Compound, Symmetry, Functional, Electric field gradient (EFG) Vzz at potassium nuclei [×10²¹ V/m²], η of the EFG at K, Modulus of the potassium nuclear quadrupole coupling e²Qq/h [MHz], Maximum potassium nuclear quadrupole resonance (NQR) frequency [MHz]
KCr5Se8, C2/m, r2SCAN, 1.55, 1, 2.26, 1.31